{"compound": "gas-phase dissociative electron attachment e⁻ + Si(OMe)3(O2CH) → Si(OMe)3⁻ + O2CH", "method": "r2SCAN-D4//ωB97X-D3(BJ)", "remark": "not checked against measurements", "0 K thermochemical threshold energy [eV]": 3.82}
{"compound": "wurtzite AlN alloyed with In at 50% of the cation sites", "system": "fully relaxed, single Al₂₄In₂₄N₄₈ SQS, single domain", "method": "DFT-LDA", "remark": "the same calculation in r2SCAN+rVV10 missed its lab check", "piezo coefficient d33 [pm/V]": 6.5, "piezo coefficient d31 [pm/V]": -3.1, "piezo coefficient d15 [pm/V]": -5.7, "substrate-clamped piezoelectric response d33,f along c [pm/V]": 4.39}
{"compound": "clean Pt(111) surface after uptake of 11.2 Cl atoms/nm²", "system": "removal of one surface atom as PtCl2(g), cell area 0.80 nm²", "method": "RPBE//r2SCAN+rVV10", "remark": "not checked against measurements; a rebuilt layer, which a real surface needn't reach; an upper bound", "removal energy at the easiest site found, with any ligands taken from the surface [eV]": 1.08}
{"compound": "freestanding HfO₂ membrane with (100) faces and 8 cation layers, derived from the tetragonal P42/nmc polymorph", "system": "reference cell for hkl: 3.6 × 3.6 × 5.2 Å, adsorbate loading per face: 3 H₂O per 37 Å²", "method": "r2SCAN+rVV10", "remark": "not checked against measurements", "polymorph energy of the bulk from which the slab was cut, measured from the monoclinic (P21/c) bulk [meV per cation]": 127.8}
{"compound": "oxygen vacancy close to the interface between amorphous Al₂O₃ and (2̄01) β-Ga₂O₃", "system": "within a-Al₂O₃, 1.9 Å beyond interface 2, first shell of 3 Al", "method": "r2SCAN meta-GGA", "remark": "one site in one model; shallow levels aren't counted; a lower structure may be missing", "stable charge across the gap of β-Ga2O3 [e]": 2}
{"compound": "aqueous cleavage of the Si-N bond of Si(OSi(OH)3)(OH)2-NHSiH3 (a cluster model of nitride with silica on it) by acid hydrolysis with H3O⁺", "system": "with 3 extra explicit water molecules and 1 M etchant, via an associative route", "method": "ωB97M-V/SMD//B3LYP-D4", "remark": "this method missed its lab check; ωB97M-V's Si-N barriers are far below those from measured etch rates", "overall free-energy barrier ΔG‡ (25 °C, largest climb from the reactants or any earlier minimum) [kJ mol⁻¹]": 42.1, "base-10 logarithm of the per-bond Eyring rate in s⁻¹ at 25 °C and an etchant concentration of 1 mol L⁻¹": 5.4, "per-bond log_10(k_TST/L mol⁻¹ s⁻¹) at 25 °C in the dilute limit": 5.4}
{"compound": "gas-phase reaction SnCl3(NEtMe) → SnCl3(NHMe) + C2H4", "method": "PBE0-D3(BJ)", "remark": "not checked against measurements", "HTS − H_reactants at 298 K, single step [kJ mol⁻¹]": 258.1, "Δ‡S (one step, 298 K, 1 bar) [J/(mol K)]": 5}
{"compound": "sapphire (alumina)", "system": "H_O center", "method": "r2SCAN with HSE06 band edges", "remark": "the carriers may be the host's own; a charge may not be stable; this method missed its lab check on levels", "zero-phonon line for hole capture in charge state 0 [eV]": 7.04, "lattice reorganization energy λ (h⁺ capture, initial q = 0) [eV]": 1.94, "average phonon energy for hole capture in charge state 0 [meV]": 112, "lower bound on the Huang–Rhys factor S for hole capture in charge state 0": 17.4, "crossing-point barrier for nonradiative multiphonon hole capture by the center in charge state 0 [eV]": 3.36, "emission linewidth at room temperature for hole capture by the 0 charge state [eV]": 1.11}
{"compound": "wurtzite gallium nitride", "space_group": "P6₃mc", "system": "Fᵢ–Ge_Ga pair, charge 0, atom: F with 1 Ge at 1.95 Å, 2 Ga at 1.99 Å and 6 N at 2.28 to 2.42 Å, part of the defect", "method": "HSE06 ΔSCF on r2SCAN geometries", "remark": "such values missed their lab check, which had only other elements", "F 1s BE shift referenced to the fluorine-on-nitrogen defect with charge +2 [eV]": -2.87}
{"compound": "step in which adsorbed MoO₂(CH₃)F and adsorbed H react to give adsorbed MoO₂F and adsorbed CH₄ on Mo(110)", "method": "rev-vdW-DF2", "remark": "this method puts whole depositions too far uphill", "ΔEr (each adsorbed species calculated separately) [eV]": 0.24}
{"compound": "SiCl2 adsorbed on Ir(111)", "method": "detailed balance with unit sticking on optB88-vdW//rev-vdW-DF2", "remark": "the same calculation in rev-vdW-DF2 missed its lab check on binding energies", "log10 k_des (s⁻¹) at 200 °C": -18.4, "log10 k_des (s⁻¹) at 300 °C": -12.3, "log10 k_des (s⁻¹) at 400 °C": -7.9}
{"compound": "Ru (0001), bare", "system": "reaction Ru(EtCp)2 → C14H17Ru* + H* (by C-H scission; Ru(EtCp)2 = bis(ethylcyclopentadienyl)ruthenium) at a full inhibitor layer of 1,2-ethanedithiol (bound by ethanedithiol → C2H5S2* + ½ H2; 3.2 per nm²), less one molecule per cell,, 1.57 nm² periodic slab, gas held at 10 Pa", "method": "transition-state theory on r2SCAN+rVV10", "remark": "not checked against measurements; with estimated vibrations", "Arrhenius activation energy of the surface reaction starting from the adsorbed state at 250 °C [eV]": 0.22, "log₁₀ of the Arrhenius prefactor for the surface reaction starting from the adsorbed state, in s⁻¹, at 250 °C": 12.8, "lg(k/s⁻¹) for the reaction starting from the adsorbed state, 250 °C": 10.7, "log10 kr (reverse reaction, kr in s⁻¹) at 250 °C": 5.7, "log10 of the reaction probability per surface collision at 250 °C": 0.0}
{"compound": "gaseous Al(SiH3)", "system": "name: (silyl)aluminium", "method": "ωB97M-V//ωB97X-D3(BJ)", "Al 3p character of the added electron's orbital in the geometry-optimised anion [%]": 90, "H 1s character of the added electron's orbital in the geometry-optimised anion [%]": 5, "rms radius of the added electron's orbital at the anion equilibrium geometry [Å]": 2.5}
{"compound": "3-atom Ir cluster on the bare RuAl(110) surface", "system": "no reaction with the surface", "method": "DFT (PBEsol)", "remark": "the same calculation in r2SCAN+rVV10 missed its lab check", "energy of the heaped or upright form less the flat-lying form [eV]": 1.71}
{"compound": "bare a-InGaZnO₄ slab", "system": "etch step HF(g) → F (on 1 In and 1 Zn) + H (on 1 O) (HF splitting its H-F bond, starting over In and O), cell area 1.16 nm²", "method": "RPBE//r2SCAN+rVV10", "remark": "not checked against measurements; one patch of a glass that a learned potential made", "E_ads before reaction (negative = bound) [eV]": -0.36, "reaction energy from the separated reactants to the product [eV]": -0.97}
{"compound": "RuTi", "space_group": "Pm3̄m", "system": "vacancy-mediated cobalt diffusion, substitutional on the Ru site, paired with V_Ru", "method": "RPBE on r2SCAN geometries", "remark": "not checked against measurements; an upper bound; activation energies built on it missed their lab check", "barrier to long-range 3D migration [eV]": 3.91, "highest saddle-point energy for solute jumps, relative to the most stable solute–vacancy pair [eV]": 3.02}
{"compound": "amorphous SiO2 with 4.1 OH per nm²", "system": "reaction O-H* + (O)2Si(OEt)2* → (O)3Si(OEt)* + EtOH (later ligand exchange; following O-H* + Si(OEt)4 → O-Si(OEt)3* + EtOH and then O-H* + O-Si(OEt)3* → (O)2Si(OEt)2* + EtOH; the grafted Si is bonded to two O of the surface), 1.45 nm² cell", "method": "r2SCAN+rVV10", "remark": "not checked against measurements; one patch of a glass that a learned potential made", "reaction energy to the separated products at the best site found [eV]": 1.58}
{"compound": "hydroxylated w-ZnO(0001) with a bridging OH coverage of 5.6 nm⁻²", "system": "surface O atom (bonded to H and 2 Zn; accepting an H bond from O; 0.2 Å above the adsorbate-free surface's top heavy atom) beside reacted acetic acid (split into C2H3O2 (on Zn) and H (on O)), adsorbate coverage of 0.92 per nm²", "method": "r2SCAN ΔSCF on r2SCAN+rVV10 geometries", "remark": "the slab has an unscreened polarization field; the slab's own field lowers the top's lines by roughly 0.2 eV against the substrate's; other products may be lower", "BE(O 1s) relative to E_vac of the surface prior to adsorption (single-line experimental calibration) [eV]": 534.72, "O 1s CLS relative to the substrate component [eV]": 1.45, "O 1s core-level shift excluding final-state screening, relative to the same line of the substrate [eV]": 0.40}
{"compound": "gas-phase ion-pair formation e⁻ + Zr(NH2)(NMe2) → Zr(NH2)⁺ + NMe2⁻ + e⁻", "method": "r2SCAN-D4//ωB97X-D3(BJ)", "remark": "not checked against measurements; a ground state's spin is unsure", "0 K thermochemical threshold energy [eV]": 9.26}
{"compound": "the aqueous cleavage of the Si-Cl bond of Si(OH)3-Cl by HF2⁻", "system": "3 further explicit waters, etchant at 1 mol/L, associative path", "method": "ωB97M-V/C-PCM//B3LYP-D4", "remark": "this method missed its lab check; the change with temperature is unreliable", "base-10 logarithm of the per-bond Eyring rate in s⁻¹ at 80 °C and an etchant concentration of 1 mol L⁻¹": 7.7}
{"compound": "wurtzite GaN alloyed with B at 16.7% of the cation sites", "system": "(0001) epitaxial film, 0% biaxial strain, alloy modeled by one Ga₄₀B₈N₄₈ SQS, polarization reversal of 48 formula units along the lowest path found without constraints", "method": "DFT-LDA", "remark": "not checked against measurements", "ferroelectric switching barrier [meV per formula unit]": 117.2}
{"compound": "gaseous InEtCl", "system": "name: chloro(ethyl)indium", "method": "ωB97M-V without VV10//ωB97X-D3(BJ)", "remark": "not checked against measurements", "static isotropic electronic polarizability α_iso [Å3]": 13.1}
{"compound": "the reaction C2H6* → C2H5* + H* on Si-terminated tetragonal WSi2(112)", "method": "harmonic transition-state theory on RPBE//rev-vdW-DF2", "log10 of the reverse reaction rate per site in s⁻¹ at unit coverages and 300 °C": -6.0, "log10 γ at 300 °C, γ = reaction probability per gas-surface collision": -15.7}
{"compound": "a free-standing (101) film of 4 cation layers cut from polar orthorhombic (Pca21) Hf0.5Zr0.5O2", "system": "polar axis c, Hf and Zr in alternate planes, bare", "method": "r2SCAN on r2SCAN+rVV10 geometries", "remark": "not checked against measurements; includes the effect of the field from its faces' net charge", "surface excess energy per unit area relative to the parent crystal, averaged over both sides [J/m^2]": 1.835, "energy measured from that of the bulk P21/c monoclinic structure [meV per cation]": 1108.7}